Formula & Space group & Case & Functional & Remark & Result \\
\hline
Ge & Fd-3m & interstitial Cu at the coherent twin boundary on (111), charge +1, relative to its lowest site in the bulk & PBEsol on rescaled r2SCAN geometries (VASP) & not checked against measurements & site energy at 1.6 Å from the fault center with 6 Ge neighbors -0.069 eV \\
SiC & P6$_{3}$mc & Tl_Si at the (4,1) SF on (0001), 4H, Zhdanov symbol read toward the Si-face, q = -1, referenced to its hexagonal site in bulk on the low-energy side of the polar stacking fault & PBEsol on rescaled r2SCAN geometries (VASP) & not checked against measurements; uncertain by about 0.005 eV from the potential step across the fault & site energy at 0.3 Å from the fault center toward the cation face (cubic stacking) 0.012 eV; segregation energy E$_{seg}$ (negative if favorable) in locally cubic stacking, 2.2 Å from the fault center on the anion-face side 0.083 eV; site energy at 2.8 Å from the fault center toward the cation face (hexagonal stacking) -0.070 eV \\
GaAs & F$\bar{4}$3m & substitutional P solute on the As site at a coherent (111) twin boundary, rotation twin, charge state 0, relative to the same site in the bulk & r2SCAN (VASP) & not checked against measurements & site energy at 1.2 Å from the fault center toward the cation face (hexagonal stacking) 0.008 eV; segregation energy E$_{seg}$ (negative if favorable) in locally cubic stacking, 2.1 Å from the fault center on the anion-face side 0.000 eV; site energy at 4.5 Å from the fault center toward the cation face (cubic stacking) 0.000 eV; segregation energy E$_{seg}$ (negative if favorable) in locally cubic stacking, 5.3 Å from the fault center on the anion-face side 0.000 eV \\
Si & Fd-3m & In on Si's site at the coherent twin boundary on (111), charge -1, relative to its site in the bulk & r2SCAN (VASP) & not checked against measurements & E$_{seg}$ (hexagonal stacking, 1.2 Å from the fault midplane) -0.071 eV; site energy ΔE in a cubic (ABC) stacking environment, 2.0 Å from the central plane of the planar defect -0.032 eV; site energy ΔE in a cubic (ABC) stacking environment, 4.3 Å from the central plane of the planar defect 0.002 eV; site energy ΔE in a cubic (ABC) stacking environment, 5.1 Å from the central plane of the planar defect 0.005 eV; site energy ΔE in a cubic (ABC) stacking environment, 7.5 Å from the central plane of the planar defect -0.001 eV \\